{"compound": "SbSe3", "space_group": "C2, No. 5", "method": "r²SCAN+rVV10", "total magnetic moment per atom [μB per atom]": 0.00}